Calculated properties

compound	space group	system	theory	remark	result
clean Ir(111)	-	C atom (in C5H7O2; bonded to 3 H and C; one of 2 alike) of the adsorbed product of the step Cu(acac)2 → Cu(acac)* + acac*, coverage 0.98 per nm²	RPBE ΔSCF on r²SCAN+rVV10 geometries	its lab check passed, but had no case like this; the product may have lower forms	C 1s BE (vs. EF, one-point calibration to experiment) 284.80 eV
Ge-substituted ZnO (P63mc, Zn-site dopant fraction 2.78%, dopant concentration 1.2×10²¹ cm⁻³)	-	periodic array of neutral dopants, at the undoped r2SCAN lattice, site symmetry 3m, no spin-orbit coupling	HSE06 on r²SCAN geometries	this method missed its lab check; another form is close in energy, and other methods may prefer it	theoretical electron-induced band gap change in the pristine host (jellium model, equal carrier density) -0.243 eV; increase in the absorption threshold energy on adding the same number of electrons to the undoped host in jellium 1.733 eV; optical mass m_opt with the donors replaced by host atoms and jellium at the same free-electron count 0.514 m₀; unscreened ħω_p (undoped host, same electron count, jellium background) 2.51 eV
splitting of the silicon model compound SiH(SiH3)2-SiH3 at the Si-Si bond by the F⁻ anion in water	-	6 further explicit waters, etchant at 1 mol/L, direct path with no adduct	r²SCAN-D4/SMD//B3LYP-D4	this method missed its lab check	overall free-energy barrier ΔG‡ (25 °C, largest climb from the reactants or any earlier minimum) 121.2 kJ mol⁻¹; log10 of the per-bond transition state theory rate in s⁻¹ at 25 °C in 1 M etchant -8.4
SiF2CH3 adsorbed on Si/Ti-terminated C54-TiSi2(131) (axes a < b < c)	-	-	rev-vdW-DF2	this method missed its lab check	formation energy relative to CH4(g), SiH4(g), HF(g) and H2(g) -3.69 eV
adsorbed RuO(CH2CHCHCH2) on Ru(10-15) with preadsorbed O at 8.9 atoms/nm²	-	1.35 nm² cell	optB88-vdW//rev-vdW-DF2	the same calculation in rev-vdW-DF2 missed its lab check on clean surfaces; the layer rearranges into a higher form than its reference, and a lower one may exist; a bond is so stretched that an adsorbate may be little more than its pieces; the search may have missed a lower arrangement of the layer	change in adsorption energy relative to the clean surface (positive = weaker binding) 2.11 eV
plasma-free ALD of Co from dicarbonyl(cyclopentadienyl)cobalt and CH3OH on Co(0001)	-	doses: 10 Pa for 2 s then 100 Pa for 10 s, with 5 s purges	a mean-field microkinetic model on r²SCAN+rVV10//rev-vdW-DF2 (worse than guessing on published processes)	this model missed its lab check; the model has no sink for the precursor's carbon, so any that stays limits growth; saturation is unsure, as dense layers rebuild the surface; no growth of Co, with solid C favoured; that may be false, as this functional puts deposition too far uphill	net growth per cycle (GPC) of Co at 100 °C 0.00 atoms/nm²; net growth per cycle (GPC) of Co at 200 °C 0.00 atoms/nm²; net growth per cycle (GPC) of Co at 300 °C 0.00 atoms/nm²; net growth per cycle (GPC) of Co at 400 °C 0.00 atoms/nm²
cubic Y2O3	Ia-3	Fe on Y's site, in its lowest form at each charge	DD-r²SCAN	not checked against measurements	trace of the relaxation volume tensor for q = +1, EF at the VBM -14.9 Å^3; V_rel (q = +1, EF = CBM) -10.2 Å^3
α-cristobalite SiO2(101) surface with 4.9 OCH3 groups per nm²	-	etch step (*O)3Si(OCH3) + HF(g) + HF(g) → (*O)2SiF(OCH3) + *OH + HF(g) (HF breaking the Si-O back bond, with a second HF as the proton's relay), 1.63 nm² cell	r²SCAN+rVV10	-	pre-reaction highest occupied energy level of the slab with respect to vacuum -6.72 eV; energy of the lowest unoccupied state of the initial slab, referenced to vacuum -0.48 eV; change Δp in the outward component of the cell's electric dipole moment from the starting surface to the activated complex -0.16 e Å
zinc-blende Si0.5Ge0.5	F-43m, No. 216	Vac_Si-Sn_Ge, an ordered alloy, charge +1, spin 1/2, about Cs symmetry, nucleus: Si with 4 Ge at 2.39 to 2.40 Å, 2.4 Å from the atom with the most spin, mean of 2 alike	HSE	sensitive to the k-mesh; the isotropic part lacks core polarization	²⁹Si Fermi contact term -5.36 MHz; anisotropic HF interaction constant b for ²⁹Si (defined by A∥ = a + 2b) -4.29 MHz
second intermediate in the aqueous oxidation of the Ge-Si bond of Ge(SiH3)(OH)2-SiH3 (a cluster model of SiGe) by HO2⁻	-	2 further explicit waters, etchant at 1 mol/L, multistep oxidation; at this point: with the bond broken and nothing in its place	ωB97M-V/SMD//B3LYP-D4	-	intrinsic atomic orbital partial charge on the central germanium atom 0.36 e; intrinsic atomic orbital (IAO) charge of the departing silicon 1.02 e
V_O–Cl complex near the SiO2/polar GaN interface	-	0.7 Å into the amorphous SiO2 from interface 1, the Ga face, (0001), of GaN against SiO2	HISS	one site in one model; includes a wider rearrangement of the stack; the same calculation in HSE06 missed its lab check	Et − Ev (+1/-1), GaN 3.25 eV
dissociation of adsorbed MoF3 into adsorbed MoF2 and F on Mo/Si-terminated tetragonal MoSi2(110)	-	-	harmonic transition-state theory on r²SCAN+rVV10//rev-vdW-DF2	the same calculation in rev-vdW-DF2 missed its lab check on barriers	log10 k_fwd (s⁻¹) at 200 °C 3.2; log10 k_fwd (s⁻¹) at 300 °C 4.8; log10 k_fwd (s⁻¹) at 400 °C 5.9; base-10 logarithm of the per-site reverse rate constant in s⁻¹ at 300 °C and unit coverages 7.1
amorphous In-Ga-Zn-O (In:Ga:Zn = 1:3:6)	-	Zn atom (bonded to 5 O; 3.27 Å from the defect) at interstitial H (charge +1; as a hydroxyl; nearest metals Ga at 2.4 Å, Zn at 2.6 Å, Zn at 2.6 Å, Ga at 2.8 Å and Zn at 3.1 Å)	HSE06 on r²SCAN geometries	such values missed their lab check; a learned potential made the glass	⁶⁷Zn NQCC (C_Q) 11.3 MHz
Si2N2O in the amorphous state	-	reaction Si-O + H2S → Si-SH + H-O of one molecule with one Si-O bond, mean over 3 typical bonds	r²SCAN on r²SCAN+rVV10 geometries	barely checked against measurements; a learned potential made the glass; probably about 0.2 eV too low, to judge by coupled cluster on molecules; at some sites the attacked bond doesn't fully break; includes the molecule's move from another atom, where it may react more easily; at some sites a higher saddle may lie on the way	barrier to reaction from the molecule's energetically most favourable state beside the bond 2.27 eV
amorphous In-Ga-Zn-O (In:Ga:Zn = 5:1:6)	-	Zn atom (bonded to 4 O; 3.71 Å from the defect) at two interstitial H from a split H2 (charge 0; as one H on metal and a hydroxyl; the metals nearest to either H are Zn at 1.7 Å, Zn at 1.8 Å, In at 2.7 Å, Zn at 2.7 Å and Zn at 2.7 Å)	r²SCAN	not checked against measurements; a learned potential made the glass; with the core hole its sign may differ	initial-state Zn 1s core-level shift (CLS) from the mean Zn binding energy in the defect-free film 0.54 eV; Zn 1s binding energy shift in the initial-state approximation, relative to the same atom without the defect -0.07 eV
SZn	F-43m, No. 216	undissociated screw dislocation with interstitial Ag at its core,, Burgers vector 1/2⟨110⟩, line along ⟨110⟩, core structure: shuffle set, in the middle of a six-membered ring, one defect per 15.2 Å of line	HSE06 on r²SCAN geometries	the same calculation in r2SCAN missed its lab check in Si; the core shifts or is rebuilt, so it depends on the defects' spacing	defect–dislocation binding energy for q = +1, positive for attraction 1.14 eV; defect–dislocation binding energy for q = -1, positive for attraction 2.32 eV
reaction W((CH3)3CN)2(N(CH3)2)2(g) + BH3(g) → W(s) + BH2N(CH3)2(g) + HN(CH3)2(g) + 3 C2H4(g) + 2 HCN(g) + 2 H2(g)	-	-	RPBE//rev-vdW-DF2	this method missed its lab check, putting depositions too far uphill	electronic energy of reaction 3.98 eV; reaction free energy at 200 °C with each gas at 1 bar -1.72 eV; reaction free energy at 300 °C with each gas at 1 bar -2.76 eV; reaction free energy at 400 °C with each gas at 1 bar -3.79 eV
La-for-Cu substitution in amorphous Cu50Zr50	-	mean over sites	PBEsol on r²SCAN geometries	not checked against measurements; a learned potential made the glass; only 1 site gave a value; sites were chosen for an easy hop of the host's atom	vacancy exchange barrier with a neighboring Cu vacancy 0.12 eV
SiO2-covered Si(001)	-	Si atom (bonded to 3 Si at 2.34 to 2.39 Å; 0.0 Å from the defect's centre; 0.8 Å into the Si from the interface) at a Si dangling bond (backed by three Si, a centre of the Pb family) (charge -1; 0.8 Å into the Si from the interface) in a stack	HSE	one small model of the interface	ground-state intrinsic atomic orbital (IAO) charge on the silicon atom -0.39 e
dissociation of adsorbed HCl into adsorbed Cl and H on Al-terminated RuAl(100) precovered with 5.6 Cl per nm²	-	1.07 nm² cell	rev-vdW-DF2	this method missed its lab check on clean surfaces' barriers; the search may have missed a lower arrangement of the layer; any barrier to entering the layer is left out	TS energy vs. gas-phase reactant -0.37 eV
NH2 adsorbed on the Mo(321) surface precovered with 3.0 × 10^14 (CH3)3CN/cm²	-	1.67 nm² cell	r²SCAN+rVV10//rev-vdW-DF2	the same calculation in rev-vdW-DF2 missed its lab check on clean surfaces; the layer has a lower arrangement that the search missed; the search may have missed a lower arrangement of the layer; the clean surface's cell may differ in width	change in adsorption energy relative to the clean surface (positive = weaker binding) 0.18 eV
amorphous Ga-Zn oxide (Ga:Zn = 1:2)	-	O atom (of a hydroxyl; neighbours Ga at 1.83 Å (which has 4 O), Zn at 1.98 Å (4 O); H at 1.002 Å; 1.0 Å from the defect) at an O vacancy holding two H (charge +2; as one H on metal and a hydroxyl; the missing O was bonded to 2 Ga and 1 Zn; nearest metals Ga at 1.9 Å, Ga at 1.9 Å, Ga at 2.9 Å, Zn at 3.0 Å and Zn at 3.3 Å)	r²SCAN	not checked against measurements; a learned potential made the glass; without the cell's charged background, about 0.2 eV higher per unit of positive charge; with the core hole its sign may differ	initial-state O 1s core-level shift (CLS) from the mean O binding energy in the defect-free film 0.49 eV; O 1s binding energy shift in the initial-state approximation, relative to the same atom without the defect 0.41 eV
C on As's site with added H near the interface of Al2O3 on As-terminated In0.5Ga0.5As(001)	-	3.8 Å into the In0.5Ga0.5As from interface 1, the upper As-terminated (001) face of In0.5Ga0.5As against Al2O3	HISS	one site in one model; one charge is only metastable; the same calculation in HSE06 missed its lab check	Et − Ev (0/-1), In0.5Ga0.5As 1.37 eV; Et − Ev (0/-2), In0.5Ga0.5As 1.25 eV; Et − Ev (-1/-2), In0.5Ga0.5As 1.14 eV
gallium zinc oxide (amorphous, 2 Ga per 1 Zn)	-	Zn atom (neighbours O at 1.94, 1.95 and 1.98 Å; nearest metal Ga at 3.01 Å; 1.77 Å from the defect) at an O vacancy (charge +1; the missing O was bonded to 2 Ga and 1 Zn; nearest metals Ga at 1.6 Å, Zn at 1.8 Å, Ga at 3.1 Å, Zn at 3.3 Å and Ga at 3.5 Å)	LAK on r²SCAN geometries	a learned potential made the glass; this form is never the stable one in HSE06	s contribution to the local spin moment in the PAW sphere 0.041 electrons; p-orbital spin population in the atom's PAW sphere 0.035 electrons; net spin of d character in the atom's projector augmented-wave sphere 0.004 electrons
ordered ZnSe0.25S0.75	P-43m, No. 215	H_Se defect, an ordered alloy, with the pure elements as reservoirs	rev-vdW-DF2 with HSE06 band edges	not checked against measurements	defect formation energy with EF halfway between the VBM and CBM 2.82 eV; equilibrium charge state for a mid-gap Fermi level 1 e
gas-phase reaction Si(OCH3)(OH)3 + H2O → Si(OH)4 + CH3OH	-	-	transition-state theory with Eckart tunneling on ωB97M-V//ωB97X-D3(BJ)	this method missed its lab check on rates	log10 of the fraction of collisions leading to reaction at 100 °C (high-pressure limit) -16.3; log10 of the fraction of collisions leading to reaction at 200 °C (high-pressure limit) -14.1; log10 of the fraction of collisions leading to reaction at 300 °C (high-pressure limit) -12.6; log10 of the fraction of collisions leading to reaction at 400 °C (high-pressure limit) -11.6
5-fold site on the FeF3(01-12) surface	-	reaction Fe* + F* + Sn(acac)2(g) → Fe(acac)* + SnF(acac)(g) at a top Fe atom (originally bonded to 5 F), 1.33 nm² cell	r²SCAN+rVV10	not checked against measurements	ΔE of ligand uptake -1.29 eV
cubic BAs	F-43m	Si on As's site next to interstitial H, charge 0, atom: As with 4 B at 2.04 to 2.07 Å, 2.9 Å from the defect	HSE06 ΔSCF on r²SCAN geometries	such values missed their lab check; one k-point can split like atoms by about 0.3 eV	change in arsenic 3d binding energy from its perfect-crystal value 0.14 eV
the aqueous cleavage of the Ge-H bond of Ge(GeH3)(SiH3)2-H (a cluster model of SiGe) by water	-	3 further explicit waters, in pure water, direct path with no adduct	ωB97M-V/C-PCM//B3LYP-D4	this method missed its lab check; the change with temperature is unreliable; ωB97M-V's barriers for Ge and SiGe are far above those from measured etch rates	log10 of the Eyring rate constant per bond (s⁻¹) in pure water at 80 °C -20.6; log10 of the Eyring rate constant per bond (s⁻¹) in pure water at 160 °C -15.8
parallel two-layer stack with HfSe2 (AbC) below and MgBr2 (BcA) above	-	sites lettered from the bottom, anions in capitals, strained to a common lattice	DFT-LDA	not checked against measurements	E_rel (reference: AbC AbC stacking) 13.49 meV per unit cell; interlayer gap Δz between the interfacial atomic planes 3.145 Å; dipole potential step (upper vacuum relative to lower vacuum) 81.8 mV; in-plane rigid-layer mode frequency 11.3 cm-1; interlayer breathing mode of rigid layers 29.5 cm-1
CW2	P-31m, No. 162	Nb_i defect	PBEsol on r²SCAN geometries	not checked against measurements; it pushes an atom of W off its site	Nb defect formation energy (reference: elemental bulk Nb) 5.40 eV
indium gallium oxide (amorphous, 2 In per 1 Ga)	-	O atom (bonded to 1 In and 2 Ga; to 2 In and 2 Ga without the defect; 2.84 Å from the defect) at an O vacancy (charge +2; the missing O was bonded to 1 In and 2 Ga; nearest metals Ga at 2.1 Å, In at 2.2 Å, Ga at 2.6 Å, Ga at 2.8 Å and In at 3.6 Å)	r²SCAN	such values missed their lab check; a learned potential made the glass; includes a lasting rearrangement of the glass	¹⁷O quadrupole coupling constant (C_Q) 5.01 MHz; EFG asymmetry parameter η 0.46